First-principles data

AlN(0001) surface with spectator H adatoms away from the reaction site, reaction OH* + H* → H2O(g) (recombinative desorption) at two neighbouring top atoms (Al-OH and Al-H), H coverage of 3/4 monolayer, surface supercell of 1.00 nm² | transition-state theory on r2SCAN+rVV10 (remark: this method missed its lab check on barriers; a higher saddle may lie on the way; the products lie above the transition state) | log10(k/s⁻¹) at 1100 °C 4.7 | log10(k/s⁻¹) at 1350 °C 6.0 | log10(k/s⁻¹) at 1600 °C 6.9
wurtzite CdS (P63mc) with In on 6.25% of the Cd sites (1.2×10²¹ cm⁻³), periodic array of neutral dopants, at the undoped r2SCAN+rVV10 lattice, no spin-orbit coupling | LAK on r2SCAN geometries (remark: not checked against measurements; one dopant per cell can't show mixed charge states) | no. of mobile electrons per dopant atom 1
wurtzite ZnO (P63mc), Mg on Zn's site next to a vacancy of O, net spin 0 μB at charge +2 and 1 μB at charge +1 | HISS + one-dimensional multiphonon theory with HSE06 coupling (remark: one charge is never the lowest (negative U); the pair isn't bound at some charges; from an extrapolated curve; near or past the s-wave limit, so it only shows fast capture; such values missed their lab check badly, and real capture can be far faster) | direct multiphonon electron capture cross-section at 300 K, charge state +2 3.1e-12 cm²
monoclinic HfO2, W_Hf-Si_Hf complex, charge -1, spin 1/2, about C1 symmetry, nucleus: O with 1 W at 2.06 Å and 2 Hf at 2.09 to 2.14 Å, 2.06 Å from the atom with the most spin | HSE06 (remark: may be spin-contaminated) | oxygen-17 hyperfine interaction tensor eigenvalue closest to zero 42.3 MHz | ¹⁷O principal hyperfine coupling constant (middle by magnitude) 46.8 MHz | largest-magnitude principal value of the ¹⁷O hyperfine tensor 64.3 MHz | core-polarisation term of the isotropic ¹⁷O HFCC 1.41 MHz